S at the Mo(001)/TiN(001) coincidence interface (solute coverage 1 atom per 0.79 nm², 8:9 coincidence cell, 45° rotation, TiN strained -0.7% and -0.7%) was studied in GGA-PBEsol (remark: the same calculation in r2SCAN missed its lab check; an idealized interface, with no sites tried inside the TiN), where its ΔW_sep per solute atom (Rice-Wang), solute on the TiN fracture surface, negative for embrittlement equals 0.84 eV.
Sn impurity at the coincidence-matched Cu(111)/bilayer-graphene heterointerface (interfacial area of 0.66 nm² per solute, 12:13 surface-cell matching, rotated 16.1°, strains of -1.5% and -1.5% applied to the graphene) was studied in r2SCAN+rVV10 (remark: the same calculation in r2SCAN missed its lab check; an idealized interface, with no sites tried inside the graphene), where its change in ideal cleavage energy per impurity atom with the impurity staying on graphene (Rice–Wang, negative if weakening) equals 3.75 eV and its change in the work of separation per area (solute on the graphene fracture surface) equals 0.91 J/m².